Relaxed structures from a DFT study of interstitial Pt in Mg3CdTe4 (P-43m)

They can include metastable forms and reference structures, such as a clean host or a free molecule. Learned potentials proposed many of the starting structures, and made any amorphous part.

A periodic cell (Cd12Mg36PtTe48, charge +2), relaxed in r2SCAN+rVV10:
97
Lattice="6.4584 12.9167 6.4584 6.4584 6.4584 -12.9167 -6.4584 12.9167 -6.4584" pbc="T T T"
Te 1.172 21.001 -17.802
Mg 3.243 12.901 -16.122
Mg 0.018 16.153 -16.125
Te 1.636 17.816 -14.577
Te 4.82 14.547 -14.528
Te 4.83 27.491 -14.507
Mg 3.191 16.153 -12.966
Mg 3.215 9.699 -12.899
Cd 6.467 12.942 -12.886
Mg -3.211 16.149 -12.913
Cd -0.007 19.407 -12.902
Mg 3.158 22.713 -12.867
Cd 6.458 25.88 -12.849
Te 4.773 11.347 -11.291
Te 1.612 14.578 -11.315
Te -1.633 17.759 -11.283
Te 4.777 17.754 -11.307
Te 1.64 21.02 -11.269
Te 8.061 21.084 -11.301
Te 4.816 24.227 -11.256
Te 8.12 27.485 -11.232
Mg 3.213 6.478 -9.673
Mg 0.048 9.714 -9.674
Mg 3.194 12.976 -9.689
Mg -0.034 16.13 -9.727
Mg 6.461 16.171 -9.69
Mg 3.225 19.396 -9.677
Mg 9.654 19.406 -9.713
Mg 0.008 22.611 -9.665
Mg 6.294 9.825 -9.564
Mg 9.633 12.964 -9.571
Mg 6.403 22.62 -9.646
Mg 3.222 25.837 -9.643
Te 1.671 11.305 -8.076
Te -1.604 14.505 -8.106
Te 4.815 14.595 -8.113
Te 1.645 17.671 -8.115
Te 8.095 17.761 -8.107
Te 4.802 20.997 -8.066
Te 1.641 24.178 -8.054
Te 8.091 24.183 -8.101
Te 4.834 27.48 -8.089
Te 4.772 8.097 -8.04
Te 7.995 11.359 -8.021
Cd 0.229 19.555 -6.686
Mg -3.129 16.083 -6.48
Cd 6.477 19.387 -6.453
Cd 6.459 25.821 -6.478
Cd 0.033 6.461 -6.436
Mg -3.208 9.648 -6.436
Mg 3.202 9.7 -6.402
Cd 0.04 12.917 -6.45
Cd 6.382 13.007 -6.382
Mg 9.642 16.144 -6.442
Mg 3.286 16.165 -6.429
Mg 3.23 22.593 -6.417
Te 1.641 8.085 -4.771
Te -1.598 11.269 -4.848
Te 4.826 11.269 -4.785
Te 1.712 14.531 -4.83
Te 8.091 14.563 -4.775
Te 11.255 17.719 -4.795
Te 4.863 17.752 -4.805
Te 1.635 20.961 -4.76
Te 8.101 21.017 -4.818
Te 4.851 24.183 -4.824
Te -1.644 17.545 -4.487
Pt -3.23 15.508 -3.845
Mg -3.17 12.87 -3.287
Mg 3.252 25.816 -3.262
Mg 0.073 3.228 -3.195
Mg 3.207 6.405 -3.215
Mg -0.027 9.653 -3.219
Mg 3.294 12.934 -3.201
Mg 6.477 16.166 -3.188
Mg 3.341 19.394 -3.186
Mg -0.038 22.59 -3.243
Mg 0.404 16.205 -3.117
Te -1.674 14.834 -1.794
Te 1.657 11.265 -1.677
Te 1.69 24.124 -1.689
Te 4.782 8.076 -1.622
Te 4.854 14.561 -1.598
Te 8.114 17.75 -1.611
Te 4.893 21.044 -1.607
Te 1.672 4.791 -1.531
Te 1.795 17.863 -1.479
Mg 3.242 9.705 0.035
Cd 6.495 12.926 0.021
Mg 3.344 16.169 0.067
Cd 0.22 12.714 0.175
Te 4.821 11.313 1.642
Te 8.129 14.555 1.649
Te 1.657 8.107 1.658
Te 4.9 17.757 1.706
Te 4.796 14.581 4.79
Cd 6.237 12.63 6.168

A periodic cell (Cd12Mg36PtTe48), relaxed in r2SCAN+rVV10:
97
Lattice="6.4584 12.9167 6.4584 6.4584 6.4584 -12.9167 -6.4584 12.9167 -6.4584" pbc="T T T"
Te 1.509 21.02 -17.73
Mg 0.026 16.151 -16.139
Te 1.666 17.766 -14.577
Te 4.828 27.479 -14.539
Te 4.841 20.998 -14.42
Mg 3.225 9.688 -12.913
Mg -3.223 16.141 -12.913
Mg 3.231 16.142 -12.948
Cd 0.015 19.364 -12.929
Mg 3.204 22.633 -12.895
Te 4.812 11.293 -11.286
Te 1.645 14.55 -11.3
Te 8.087 14.556 -11.285
Te -1.622 17.736 -11.291
Te 4.833 17.723 -11.3
Te 1.629 21.006 -11.275
Te 4.827 24.208 -11.274
Mg 3.225 6.459 -9.678
Mg 0 9.681 -9.682
Mg -3.216 12.918 -9.694
Mg 3.219 12.914 -9.688
Mg 9.662 12.942 -9.656
Mg -0.004 16.123 -9.708
Mg 6.458 16.136 -9.684
Mg 3.252 19.376 -9.715
Mg 0.005 22.608 -9.692
Mg 6.46 22.596 -9.701
Mg 3.241 25.842 -9.681
Mg 6.42 9.728 -9.642
Te 4.81 8.088 -8.073
Te 1.632 11.278 -8.087
Te 8.076 11.308 -8.067
Te -1.623 14.543 -8.106
Te 4.813 14.553 -8.095
Te 1.673 17.703 -8.135
Te 8.094 17.731 -8.091
Te 4.829 21.002 -8.104
Te 1.644 24.199 -8.097
Te 8.094 24.188 -8.106
Te 4.836 27.477 -8.093
Cd 0.111 19.399 -6.561
Cd 6.46 19.371 -6.458
Mg 3.246 22.606 -6.467
Cd 6.465 25.829 -6.467
Mg -3.217 9.678 -6.448
Mg 3.216 9.679 -6.447
Cd -0.004 12.92 -6.447
Cd 6.438 12.939 -6.435
Mg -3.179 16.104 -6.406
Mg 3.236 16.134 -6.443
Mg 9.687 16.143 -6.448
Te 1.64 8.065 -4.815
Te -1.626 11.268 -4.825
Te 4.818 11.277 -4.821
Te 1.645 14.546 -4.823
Te 8.093 14.558 -4.808
Te 4.827 17.739 -4.823
Te 11.281 17.734 -4.808
Te -1.621 17.869 -4.829
Te 1.652 21.003 -4.829
Te 8.093 21.006 -4.822
Te 4.833 24.195 -4.827
Pt -2.635 15.573 -3.792
Mg -3.189 12.964 -3.261
Mg -0.037 16.116 -3.253
Mg 0.022 3.235 -3.219
Mg 3.229 6.421 -3.222
Mg -0.009 9.662 -3.249
Mg 3.237 12.925 -3.24
Mg 6.456 16.149 -3.22
Mg 3.222 19.352 -3.221
Mg 0.004 22.588 -3.237
Te 1.673 11.233 -1.672
Te 1.659 24.173 -1.656
Te 1.667 4.788 -1.601
Te -1.625 8.075 -1.641
Te 4.835 8.074 -1.649
Te 4.825 14.546 -1.635
Te 1.613 17.718 -1.649
Te 8.094 17.735 -1.628
Te 4.816 20.998 -1.639
Cd 0.016 6.438 -0.01
Mg 3.253 9.657 0.003
Cd 0.112 12.804 0.025
Cd 6.467 12.918 -0.003
Mg 3.226 16.147 -0.016
Cd 0.009 19.366 -0.005
Cd 6.454 19.368 0.001
Te 4.835 11.269 1.625
Te 1.649 14.541 1.629
Te 8.097 14.548 1.635
Te 4.826 17.724 1.633
Te 1.641 21.001 1.634
Mg 3.237 12.897 3.225
Mg 3.236 19.366 3.222
Te 4.816 14.555 4.812
Cd 6.42 12.844 6.389

A periodic cell (Cd12Mg36PtTe48, charge -2), relaxed in r2SCAN+rVV10:
97
Lattice="6.4584 12.9167 6.4584 6.4584 6.4584 -12.9167 -6.4584 12.9167 -6.4584" pbc="T T T"
Te 1.399 20.781 -17.912
Mg 3.232 12.932 -16.101
Mg 0.05 16.217 -16.095
Mg 3.249 19.814 -16.085
Pt 3.205 22.601 -16.101
Mg 3.234 25.353 -16.095
Te 1.703 17.849 -14.567
Te 4.74 27.343 -14.59
Te 4.826 14.558 -14.498
Te 5.083 20.741 -14.236
Mg 3.247 22.615 -13.332
Cd 6.479 12.916 -12.853
Cd 0.031 12.97 -12.892
Mg -3.221 16.152 -12.886
Mg 3.211 16.197 -12.905
Cd 0.029 19.402 -12.881
Cd 6.44 25.839 -12.885
Mg 3.272 9.723 -12.835
Cd 6.676 19.122 -12.643
Te 1.727 21.097 -11.368
Te -1.623 17.745 -11.251
Te 4.762 24.145 -11.346
Te 4.911 11.235 -11.171
Te 8.181 14.417 -11.151
Te 1.649 14.573 -11.227
Te 8.156 21.029 -11.179
Te 8.088 27.481 -11.242
Te 4.858 17.611 -11.146
Mg 3.284 19.439 -9.762
Mg 0.069 22.666 -9.775
Mg 3.25 12.876 -9.653
Mg 6.435 22.647 -9.697
Mg 3.267 25.815 -9.701
Mg 3.287 6.507 -9.641
Mg -0.016 9.697 -9.644
Mg 6.855 9.703 -9.625
Mg -3.226 12.968 -9.584
Mg 6.49 15.99 -9.587
Mg -0.046 16.124 -9.604
Mg 9.687 19.338 -9.639
Te 1.722 17.761 -8.191
Te 4.916 8.158 -8.103
Te 4.84 21.037 -8.069
Te 11.234 21.03 -8.1
Te 1.645 24.232 -8.07
Te 8.097 24.201 -8.05
Te 4.839 27.493 -8.087
Te 1.615 11.283 -8.035
Te 4.67 14.618 -7.993
Te 8.075 17.704 -8.049
Te -1.709 14.624 -7.941
Te 7.821 11.53 -7.783
Cd 0.223 19.584 -6.687
Cd 12.729 19.156 -6.604
Mg 9.651 16.028 -6.464
Cd -0.021 6.505 -6.397
Mg 3.247 9.653 -6.445
Mg -3.225 9.755 -6.37
Cd -0.013 12.946 -6.392
Cd 6.452 19.372 -6.425
Mg 3.292 22.688 -6.432
Mg 3.091 16.199 -6.339
Cd 6.192 13.11 -6.184
Mg -3.217 16.165 -5.972
Te -1.367 18.012 -5.052
Te 1.63 8.103 -4.758
Te 11.186 17.643 -4.796
Te 4.8 17.764 -4.767
Te 8.091 21.019 -4.783
Te 1.733 21.073 -4.825
Te 4.85 24.275 -4.765
Te 4.672 11.298 -4.691
Te -1.699 11.39 -4.717
Te 1.488 14.64 -4.683
Te 8.053 14.607 -4.683
Mg 3.208 6.41 -3.156
Mg -0.047 9.74 -3.2
Mg -0.5 16.159 -3.171
Mg 3.161 19.354 -3.151
Mg -0.049 22.48 -3.224
Mg 0.042 3.264 -3.145
Mg 3.096 12.976 -3.133
Mg 6.439 16.219 -3.124
Te 4.867 8.165 -1.749
Te 1.513 17.691 -1.656
Te 1.618 24.102 -1.69
Te 1.709 11.154 -1.554
Te 4.795 14.571 -1.579
Te 8.111 17.809 -1.567
Te 4.781 21.029 -1.585
Te 1.701 4.768 -1.488
Cd 6.438 12.919 0.043
Mg 3.169 16.197 0.01
Mg 3.278 9.541 0.077
Te 4.823 11.245 1.669
Te 8.092 14.561 1.676
Te 4.819 17.737 1.676

A periodic cell (Cd12Mg36PtTe48, charge -1, net moment 1 μB), relaxed in r2SCAN+rVV10:
97
Lattice="6.4584 12.9167 6.4584 6.4584 6.4584 -12.9167 -6.4584 12.9167 -6.4584" pbc="T T T"
Mg 3.221 12.923 -16.14
Pt -0.941 18.434 -15.21
Te 1.772 17.75 -14.575
Mg -2.434 16.946 -13.703
Cd 0.021 12.87 -12.883
Mg 3.251 16.138 -12.899
Cd 6.46 19.39 -12.911
Mg 3.217 22.587 -12.924
Cd 6.472 25.853 -12.897
Cd -0.066 19.317 -12.8
Te 4.829 11.297 -11.302
Te 1.645 14.551 -11.276
Te 4.833 17.747 -11.266
Te 1.617 21.005 -11.291
Te 4.819 24.18 -11.303
Te 8.092 27.494 -11.266
Te -1.671 17.713 -11.117
Mg 0.003 9.681 -9.682
Mg 6.469 9.715 -9.713
Mg 3.24 12.909 -9.693
Mg 0.014 16.115 -9.651
Mg 6.475 16.155 -9.681
Mg 3.224 19.387 -9.685
Mg 6.461 22.614 -9.682
Mg 3.211 25.794 -9.696
Mg 6.409 29.022 -9.605
Te 4.804 8.237 -8.105
Te 1.634 11.298 -8.096
Te 8.111 11.29 -8.103
Te -1.643 14.534 -8.088
Te 4.828 14.553 -8.097
Te 1.644 17.739 -8.084
Te 8.106 17.759 -8.096
Te 4.827 21.016 -8.088
Te 1.611 24.198 -8.08
Te 8.113 24.18 -8.083
Te 4.829 27.322 -8.087
Mg -3.255 9.714 -6.454
Cd -0.007 12.925 -6.47
Cd 6.467 12.912 -6.464
Mg 3.232 16.143 -6.455
Mg 9.689 16.147 -6.461
Mg -3.219 16.158 -6.474
Cd 0.007 19.387 -6.459
Mg 3.24 22.63 -6.455
Mg 9.712 22.581 -6.463
Cd -0.051 6.486 -6.422
Mg 3.203 9.726 -6.426
Cd 6.48 19.395 -6.44
Te 11.319 17.789 -4.921
Te 1.627 8.106 -4.809
Te -1.619 11.286 -4.838
Te 4.827 11.302 -4.807
Te 1.637 14.549 -4.819
Te -4.811 14.569 -4.834
Te 8.099 14.553 -4.822
Te -1.623 17.744 -4.826
Te 4.816 17.744 -4.835
Te 1.646 21.02 -4.818
Te 8.119 21.013 -4.808
Te 4.825 24.192 -4.788
Mg -3.19 12.944 -3.261
Mg 3.169 25.928 -3.324
Mg 3.2 6.484 -3.183
Mg -0.008 9.703 -3.221
Mg 6.46 9.691 -3.218
Mg 3.234 12.927 -3.204
Mg 6.421 16.121 -3.236
Mg 0.021 16.166 -3.224
Mg -3.212 19.385 -3.229
Mg 3.241 19.383 -3.22
Mg 0.01 22.634 -3.229
Mg 9.638 19.329 -3.138
Te 1.674 24.226 -1.676
Te 1.619 4.824 -1.625
Te -1.63 8.098 -1.634
Te 4.816 8.116 -1.615
Te 1.632 11.284 -1.624
Te 4.826 14.529 -1.614
Te -1.617 14.572 -1.645
Te 7.938 17.746 -1.62
Te 1.65 17.752 -1.622
Te -1.622 21.021 -1.64
Te 4.801 21.038 -1.621
Cd 0.034 0.041 -0.074
Cd 0.008 6.464 -0.01
Mg 3.253 9.727 0.027
Mg 3.261 16.158 0.007
Cd 6.59 13.04 0.099
Te 8.291 14.744 1.483
Te 1.649 8.104 1.636
Te 4.864 11.324 1.626
Te 1.645 14.564 1.64
Te 4.818 17.746 1.674
Mg 6.565 16.096 3.129
Mg 3.263 12.932 3.229
Te 4.856 14.601 4.772

A periodic cell (Cd12Mg36PtTe48, charge +1, net moment 1 μB), relaxed in r2SCAN+rVV10:
97
Lattice="6.4584 12.9167 6.4584 6.4584 6.4584 -12.9167 -6.4584 12.9167 -6.4584" pbc="T T T"
Te 1.335 21.012 -17.761
Mg 0.024 16.152 -16.13
Te 1.65 17.801 -14.58
Te 4.823 14.566 -14.547
Te 4.809 21.145 -14.525
Te 4.824 27.504 -14.521
Mg 3.211 9.704 -12.901
Cd 0.002 12.928 -12.92
Mg 3.224 16.173 -12.94
Cd 0.003 19.398 -12.914
Mg 3.165 22.696 -12.858
Cd 6.459 25.855 -12.9
Te 4.79 11.335 -11.294
Te 1.635 14.581 -11.303
Te 8.083 14.585 -11.274
Te -1.629 17.763 -11.281
Te 4.804 17.789 -11.307
Te 1.619 21.031 -11.262
Te 8.078 21.05 -11.29
Te 4.818 24.238 -11.259
Te 8.105 27.478 -11.267
Mg 3.213 6.482 -9.672
Mg 0.019 9.706 -9.681
Mg 3.211 12.962 -9.684
Mg -0.001 16.156 -9.715
Mg 6.448 16.189 -9.693
Mg 3.221 19.406 -9.677
Mg 9.661 19.388 -9.704
Mg 6.44 22.629 -9.673
Mg 3.225 25.86 -9.66
Mg 6.34 9.798 -9.6
Mg 9.629 12.99 -9.613
Te 4.791 8.104 -8.058
Te 1.656 11.298 -8.089
Te 8.038 11.342 -8.052
Te -1.606 14.535 -8.125
Te 4.815 14.592 -8.103
Te 1.641 17.722 -8.102
Te 8.094 17.757 -8.092
Te 4.819 21.019 -8.087
Te 11.259 21.036 -8.113
Te 1.635 24.206 -8.077
Te 8.094 24.208 -8.093
Te 4.832 27.494 -8.084
Cd 0.023 12.929 -6.46
Mg -3.138 16.123 -6.489
Cd 0.066 19.404 -6.527
Cd 6.461 19.391 -6.456
Mg 3.225 22.605 -6.453
Mg 3.237 3.243 -6.448
Cd 0.016 6.467 -6.447
Mg -3.208 9.659 -6.448
Mg 3.212 9.704 -6.423
Cd 6.411 12.978 -6.414
Mg 3.251 16.166 -6.442
Mg 9.663 16.159 -6.437
Te -1.602 11.267 -4.851
Te 1.644 8.087 -4.794
Te 4.82 11.286 -4.801
Te 1.654 14.56 -4.826
Te 8.086 14.572 -4.797
Te 11.275 17.743 -4.796
Te 4.837 17.758 -4.817
Te 1.628 20.987 -4.81
Te 8.094 21.019 -4.819
Te 4.839 24.192 -4.834
Te -1.632 17.775 -4.692
Pt -2.973 15.499 -3.893
Mg -3.151 12.894 -3.266
Mg 3.252 25.839 -3.267
Mg 0.03 3.24 -3.221
Mg 3.224 6.439 -3.211
Mg -3.22 6.463 -3.219
Mg 0.002 9.677 -3.227
Mg 6.449 9.697 -3.197
Mg 3.253 12.94 -3.221
Mg 0.109 16.169 -3.208
Mg 6.459 16.169 -3.21
Mg 3.261 19.384 -3.212
Mg -0.016 22.595 -3.248
Te 1.643 11.289 -1.658
Te 1.686 24.158 -1.681
Te 1.654 4.801 -1.577
Te 4.796 8.085 -1.602
Te 4.829 14.57 -1.622
Te 1.673 17.78 -1.595
Te 8.102 17.75 -1.622
Te 4.852 21.021 -1.631
Cd 0.004 6.48 0.003
Mg 3.224 9.717 0.023
Cd 0.072 12.883 0.02
Cd 6.465 12.934 0.005
Mg 3.263 16.171 0.02
Te 4.824 11.307 1.643
Te 8.103 14.563 1.64
Te 4.851 17.756 1.66
Cd 6.315 12.72 6.246

A periodic cell (Cd6Mg18PtTe24, charge +2), relaxed in r2SCAN+rVV10:
49
Lattice="6.4584 -6.4584 6.4584 6.4584 -6.4584 -6.4584 6.4584 12.9167 0" pbc="T T T"
Te 8.083 -4.853 -4.872
Te 11.274 -1.705 -4.787
Te 11.301 4.891 -4.834
Te 8.294 1.772 -4.666
Mg 12.766 3.02 -3.446
Mg 9.711 -6.476 -3.33
Mg 6.448 -3.295 -3.329
Mg 9.599 6.446 -3.268
Mg 9.763 -0.038 -3.167
Te 8.015 -1.661 -1.752
Te 11.147 8.2 -1.762
Te 4.798 1.603 -1.681
Te 8.042 4.811 -1.669
Te 14.443 -1.762 -1.59
Te 11.296 1.636 -1.578
Te 14.042 4.872 -1.605
Te 11.239 -5.037 -1.313
Pt 9.735 -7.163 -0.73
Cd 6.415 -0.045 -0.076
Mg 9.583 9.735 -0.057
Mg 9.522 -3.195 0.026
Mg 16.227 -3.198 -0.027
Cd 12.904 -0.032 0.024
Mg 16.168 3.141 -0.049
Mg 3.265 3.192 -0.017
Mg 9.596 3.217 -0.026
Cd 6.433 6.405 -0.01
Cd 13.439 -6.358 0.09
Cd 12.566 6.668 0.132
Te 11.23 -7.753 1.394
Te 11.23 -1.67 1.584
Te 4.765 -1.644 1.565
Te 8.069 1.524 1.588
Te 14.52 1.667 1.587
Te 11.145 4.799 1.65
Te 8.112 8.034 1.583
Te 7.896 -4.721 1.653
Mg 6.493 3.132 3.139
Mg 9.539 -6.327 3.19
Mg 12.85 -3.22 3.211
Mg 9.709 -0.029 3.211
Mg 12.848 3.22 3.183
Mg 6.302 -3.152 3.299
Mg 9.552 6.364 3.277
Te 14.506 4.835 4.717
Te 8.131 -1.684 4.804
Te 11.279 1.6 4.816
Te 11.213 8.021 4.789
Cd 12.925 6.439 6.379

A periodic cell (Cd6Mg18PtTe24, charge +2), relaxed in r2SCAN+rVV10:
49
Lattice="6.4584 -6.4584 6.4584 6.4584 -6.4584 -6.4584 6.4584 12.9167 0" pbc="T T T"
Te 8.154 -4.76 -4.871
Te 11.516 4.944 -4.715
Mg 9.604 -6.635 -3.486
Mg 9.746 -0.032 -3.353
Mg 6.456 -3.256 -3.261
Mg 9.7 6.473 -3.274
Mg 13.06 3.23 -3.197
Te 8.052 -1.527 -1.779
Te 11.27 1.652 -1.772
Te 4.832 -4.831 -1.675
Te 10.885 -4.781 -1.658
Te 1.699 -1.656 -1.657
Te 4.838 1.664 -1.737
Te 8.132 4.826 -1.696
Te 8.181 -8.058 -1.6
Te 14.508 -1.789 -1.312
Pt 13.052 -3.954 -0.758
Cd 0.127 0.024 -0.058
Cd 6.421 0.04 -0.088
Mg 3.296 3.235 -0.068
Mg 9.7 3.214 -0.088
Mg 9.727 -9.72 -0.017
Cd 12.935 -6.642 -0.025
Cd 12.779 0.104 0.04
Cd 6.549 6.451 -0.043
Cd 12.893 6.467 -0.04
Mg 9.716 9.638 -0.02
Mg 16.597 -3.118 0.071
Mg 9.482 -3.023 0.08
Te 14.526 -4.516 1.402
Te 8.104 1.629 1.537
Te 11.278 -8.096 1.626
Te 8.053 -4.827 1.613
Te 4.908 -1.689 1.555
Te 14.565 1.626 1.581
Te 11.326 4.731 1.573
Te 4.889 4.813 1.582
Te 11.163 -1.517 1.66
Te 8.145 8.028 1.66
Mg 6.571 3.228 3.111
Mg 9.782 6.368 3.12
Mg 9.673 -6.437 3.188
Mg 6.407 -3.313 3.242
Mg 12.847 -3.084 3.196
Mg 12.992 3.221 3.207
Mg 9.606 0.108 3.287
Te 8.095 -1.682 4.772
Te 11.365 1.628 4.808
Te 11.246 7.98 4.832

A periodic cell (Cd6Mg18PtTe24, charge +2), relaxed in r2SCAN+rVV10:
49
Lattice="6.4584 -6.4584 6.4584 6.4584 -6.4584 -6.4584 6.4584 12.9167 0" pbc="T T T"
Te 11.25 4.798 -4.748
Te 7.993 -4.888 -4.572
Te 11.385 -1.55 -4.575
Mg 9.706 -6.688 -3.254
Mg 6.146 -3.229 -3.247
Pt 9.693 -3.222 -3.241
Mg 9.662 0.227 -3.244
Mg 12.914 3.227 -3.188
Mg 9.603 6.414 -3.193
Te 11.398 -4.893 -1.929
Te 7.969 -1.562 -1.909
Te 11.361 -11.193 -1.601
Te 1.658 -1.603 -1.622
Te 14.645 -1.572 -1.598
Te 4.711 1.715 -1.571
Te 11.303 1.66 -1.591
Te 8.025 4.735 -1.609
Te 14.531 4.795 -1.595
Te 11.19 8.026 -1.594
Mg 9.689 -3.233 -0.307
Cd 6.655 6.633 -0.104
Cd 6.462 -6.448 0.014
Mg 16.169 -3.221 0.008
Cd 12.916 -0.018 0.016
Mg 16.084 3.184 0.02
Mg 9.747 3.27 0.021
Mg 9.667 9.675 0.009
Cd 13.06 -6.635 0.077
Cd 6.33 0.162 0.061
Mg 3.24 3.229 0.29
Te 8.151 -4.742 1.482
Te 11.215 -1.713 1.483
Te 11.15 -8.001 1.579
Te 14.456 -4.744 1.582
Te 4.915 -1.712 1.579
Te 8.216 1.549 1.582
Te 14.52 1.606 1.672
Te 11.311 4.852 1.671
Te 8.13 8.118 1.716
Mg 9.608 -6.345 3.213
Mg 6.585 -3.242 3.207
Mg 12.785 -3.208 3.209
Mg 9.76 -0.104 3.211
Mg 6.764 3.238 3.205
Mg 12.915 3.23 3.252
Mg 9.779 6.503 3.272
Te 11.263 1.6 4.837
Te 8.209 -1.715 4.89
Cd 12.736 6.284 6.359

A periodic cell (Cd6Mg18PtTe24), relaxed in r2SCAN+rVV10 with forces of up to 0.12 eV/Å left:
49
Lattice="6.4584 -6.4584 6.4584 6.4584 -6.4584 -6.4584 6.4584 12.9167 0" pbc="T T T"
Te 8.096 -4.914 -4.883
Te 8.122 1.68 -4.785
Te 11.298 4.818 -4.814
Mg 9.69 -0.042 -3.259
Mg 9.756 -6.438 -3.174
Mg 6.546 -3.189 -3.226
Mg 12.93 3.213 -3.236
Mg 6.486 3.259 -3.187
Mg 9.729 6.489 -3.236
Te 8.115 -8.098 -1.665
Te 4.886 -4.796 -1.661
Te 11.292 1.606 -1.658
Te 11.328 -4.812 -1.583
Te 8.137 -1.624 -1.583
Te 14.577 -1.643 -1.624
Te 4.86 1.679 -1.576
Te 8.152 4.845 -1.631
Cd 6.482 -6.463 -0.03
Mg 3.275 -3.228 -0.02
Mg 9.71 -3.225 0.046
Mg 16.165 -3.219 0.016
Cd 6.482 0.005 0.032
Cd 12.916 -0.019 -0.009
Mg 9.719 3.208 -0.016
Mg 16.143 3.184 -0.045
Mg 3.255 3.303 0.04
Cd 6.528 6.466 0.013
Cd 12.953 -6.42 0.07
Pt 13.603 -9.058 0.66
Te 11.205 -8.138 1.649
Te 8.111 -4.847 1.634
Te 4.827 -1.626 1.645
Te 14.56 1.614 1.616
Te 4.91 4.836 1.65
Te 11.305 4.815 1.605
Te 8.142 8.115 1.634
Te 11.3 -1.626 1.673
Te 8.133 1.636 1.652
Mg 6.446 -3.273 3.214
Mg 6.502 3.219 3.247
Mg 12.943 3.229 3.194
Mg 9.694 6.426 3.202
Mg 9.736 -6.385 3.282
Mg 9.767 0.067 3.261
Te 8.101 -1.641 4.739
Te 8.147 -8.12 4.774
Te 11.284 8.046 4.798
Te 11.344 1.668 4.863
Cd 12.912 6.375 6.391

A periodic cell (Cd12Mg36PtTe48, charge -2), relaxed in r2SCAN+rVV10:
97
Lattice="6.4584 12.9167 6.4584 6.4584 6.4584 -12.9167 -6.4584 12.9167 -6.4584" pbc="T T T"
Te 1.655 21.027 -17.699
Mg -0.015 16.19 -16.163
Mg 3.245 12.865 -16.09
Mg 3.26 19.393 -16.101
Te 4.792 14.573 -14.563
Te 1.665 17.735 -14.519
Te 4.856 21.009 -14.488
Te 5.098 27.196 -14.228
Cd 6.452 6.465 -12.864
Cd 0.016 12.938 -12.866
Mg -3.158 16.213 -12.893
Cd 0.057 19.42 -12.903
Mg 3.236 22.647 -12.91
Mg 3.301 16.187 -12.832
Cd 6.493 19.36 -12.823
Cd 6.688 25.57 -12.637
Te 7.897 14.347 -11.449
Te 4.774 11.213 -11.254
Te 1.662 14.577 -11.231
Te -1.588 17.806 -11.238
Te 1.674 21.023 -11.233
Te 8.168 27.48 -11.171
Te 4.934 17.688 -11.147
Te 8.192 20.872 -11.134
Te 4.869 24.059 -11.138
Mg 3.29 25.898 -9.771
Pt 9.692 16.148 -9.668
Mg -0.016 9.795 -9.558
Mg 6.528 9.758 -9.637
Mg -3.285 12.916 -9.601
Mg 3.326 12.982 -9.639
Mg 9.703 13.349 -9.592
Mg 0.014 16.174 -9.629
Mg 6.927 16.187 -9.582
Mg 9.685 18.897 -9.586
Mg 3.275 19.346 -9.64
Mg 6.512 22.456 -9.567
Mg -0.02 22.584 -9.627
Te 1.721 24.227 -8.193
Te 4.86 8.105 -8.099
Te 8.168 11.387 -8.094
Te 4.949 14.636 -8.099
Te 11.217 20.891 -8.111
Te 4.856 27.489 -8.073
Te 1.68 11.373 -8.024
Te -1.657 14.591 -8.04
Te 1.628 17.771 -8.018
Te 4.672 21.103 -7.977
Te 8.093 24.17 -8.025
Te 7.804 18.051 -7.73
Mg 9.691 16.169 -6.933
Mg 3.28 16.148 -6.45
Cd 0 6.456 -6.427
Mg -3.28 9.728 -6.435
Mg 3.256 9.69 -6.448
Cd 6.493 12.949 -6.414
Cd 0.001 12.985 -6.399
Mg -3.206 16.229 -6.365
Cd -0.015 19.425 -6.362
Mg 9.68 22.501 -6.44
Mg 3.097 22.685 -6.334
Cd 6.19 19.633 -6.135
Te 8.203 14.646 -4.924
Te 11.224 17.677 -4.9
Te 1.649 8.102 -4.797
Te -1.619 11.288 -4.798
Te 4.842 11.282 -4.803
Te 1.656 14.589 -4.769
Te 4.813 24.245 -4.758
Te 4.689 17.775 -4.67
Te -1.688 17.855 -4.697
Te 1.511 21.113 -4.67
Te 8.074 21.105 -4.645
Mg 6.533 16.19 -3.316
Mg 9.735 19.348 -3.252
Mg 3.256 6.505 -3.152
Mg 0.044 9.717 -3.169
Mg 3.213 12.877 -3.178
Mg -0.026 16.197 -3.191
Mg 3.105 19.441 -3.115
Mg -0.446 22.618 -3.13
Te 1.643 4.73 -1.701
Te 4.871 14.608 -1.741
Te 8.114 17.76 -1.617
Te 4.81 21.039 -1.572
Te 1.536 24.161 -1.639
Te 4.776 8.161 -1.512
Te 1.693 11.238 -1.517
Te 1.73 17.606 -1.543
Cd -0.141 6.263 -0.157
Cd 6.651 13.086 -0.201
Mg 3.29 15.988 0.089
Mg 3.236 9.706 0.394
Te 5.058 11.508 1.438
Te 8.184 14.6 1.629
Te 4.839 17.706 1.668
Mg 6.422 16.023 3.239
